1. bare monoclinic WO3(001), ordered monolayer of the carboxylic acid C12H25NO2 (R-COOH → RCOO* + H*, R = 11-aminoundecyl, H* on a surface anion), 1.84 molecules per nm², 1 per cell: rev-vdW-DF2 (remark: this kind of calculation missed its lab check; such tilts were far too large; protons moved, so the layer isn't quite the equation's product) chain tilt angle from the surface normal 71 °